a Si vacancy close to the Si(001)/SiO2 interface in model no. 3 (8.8 Å on the Si side of interface 2, site bonded to 4 Si atoms) was studied in TASK (remark: one site in one model; the defect moves or rebonds away from this site; the same calculation in HSE06 missed its lab check), where its thermodynamic charge-state transition energy (0/-1) from the top of the silicon valence band equals 0.52 eV.